First-principles data

Crystal & Case & Functional & Effective coordination number of N & Mean bond length of N [Å] \\
\hline
zinc blende AlN with Ga on 8.33% of the cation sites and Lu on 8.33% of the cation sites & stress-free, one quasi-random Al40Ga4Lu4N48 cell & r²SCAN+rVV10 & 3.9 & 1.912 \\
(Sr, Sn) co-doped layered hexagonal AlN with 12.5% Sr and 12.5% Sn on the cation sites, layers held flat & stress-free, Al36Sr6Sn6N48 SQS supercell, one configuration & r²SCAN+rVV10 & 4.0 & 1.991 \\